Calculated properties

With rVV10, we obtain for neutral antisite Te on the S sublattice (site 6 of 7) in Mo₂V₂S₇Te (P3m1, #156) (vs. pure elements, 36 atoms/cell) an energy of formation of 1.09 eV. Calculations on NbVNi6 (P-6m2) with r²SCAN+rVV10 (remark: doubtful: it includes the strain energy of another functional's geometry) yield a ΔH_f of -0.20 eV/atom. With HSE06 hybrid DFT, we obtain for a film with its surfaces parallel to the (100) planes of TaCoNi₂ (~7 Å thick, outermost Co replaced by Fe) a computed band gap E_g of 0.00 eV. Calculations on Sr₂O₅I (C2, #5) with MS0 (remark: doubtful: it includes the strain energy of another functional's geometry) yield a ΔH_f of -1.88 eV/atom. With HISS, we obtain for In substituting for Zn (site 2 of 2) in BeZn4S5 (I-4m2) (1 in 20) a computed largest E_g near the Fermi energy of 2.834 eV, a computed energy separation between the highest filled and lowest empty states of 0.830 eV, a net spin magnetization integrated over the cell of 1 Bohr magnetons and a maximum local spin moment of 0.263 Bohr magnetons. Calculations on Sc substituting for Ta (site 3 of 3) in Ta5W3 (P4/mmm) (1 in 20) with MACE-MPA-0 (machine-learned potential) yield an energy of substitution of 1.20 eV. With HSE06 hybrid DFT, we obtain for Fe₄Co₃PtNi₂(110) surface (P4mm, #99) (d_slab = 6.0 Å) (remark: doubtful: it includes the strain energy of another functional's geometry) a surface energy of 2.03 J m⁻². Calculations on HHgOF (Pmn2₁, #31) with r2SCAN meta-GGA (remark: doubtful) yield a directionally averaged hole effective mass (harmonic mean) of 1.432 mₑ.